First-principles data

| Crystal | Symmetry | Case | Theory | Remark | Result |
|---|---|---|---|---|---|
| Cu2Ni2N | No. 123 | +1.6% uniaxial deformation along [110] | DFT (PBEsol) | - | magnetization M 0.06 μB per atom |
| SnIn6Au2 | No. 164 | P-3m1-ordered, unlike-pair fraction 17% | DFT (PBEsol) | - | ΔE relative to the P-3m1 ordered structure (33% unlike pairs) -3.677 meV per atom |
| Sn2CaSrO6 | No. 123 | - | r2SCAN meta-GGA | - | calculated energy gap 2.32 eV |
| MoSeTe | - | two-dimensional crystal, +2.4% equibiaxial in-plane strain | DFT-LDA | without LO-TO splitting | top zone-centre optical mode 317 cm⁻¹ |